Simulation summary

crystal & symmetry & method & heat of formation [eV per atom] & experiment \\
\hline
CdZrF6 & Fm-3m & DFT-HSE06 & -3.36 & - \\
Sr$_{2}$CrOsO$_{6}$ & I4/m, no. 87 & DFT-r2SCAN & -2.43 & - \\
HgO & P4$_{2}$/ncm, no. 138 & rev-vdW-DF2 & -0.36 & HgO (Pnma): formation enthalpy = -21.4 kcal/mol (298 K) \\
SrMgTe$_{2}$ & P2$_{1}$/c, no. 14 & r²SCAN+rVV10 & -1.42 & - \\
K$_{2}$GeSi & C2/c, no. 15 & DFT-r2SCAN & -0.20 & - \\
Ta$_{3}$As$_{2}$Te$_{2}$ & R$\bar{3}$m, no. 166 & r²SCAN+rVV10 & -0.46 & - \\
Y$_{3}$MnNi$_{8}$ & R$\bar{3}$m, no. 166 & DFT-r2SCAN & -0.31 & - \\
Ba$_{2}$Nb$_{3}$O$_{9}$ & P4/mmm, no. 123 & DFT-r2SCAN & -3.09 & - \\
Eu$_{2}$SiS$_{4}$ & P2$_{1}$, no. 4 & DFT-PBE & -1.55 & - \\
ZrOsSb & F$\bar{4}$3m, no. 216 & DFT-PBE & -0.36 & - \\
Hf$_{2}$TaCo$_{2}$Si$_{3}$ & Cmcm, no. 63 & DFT-PBE & -0.79 & - \\
TiFeH3 & P4mm & DFT-r2SCAN & -0.19 & - \\